Computed values

PbSiGe4 (Cc, monoclinic)
functional: HSE06
ΔH_mix relative to PbGe2 (Imm2) and SiGe2 (Imm2): 19.25 meV atom⁻¹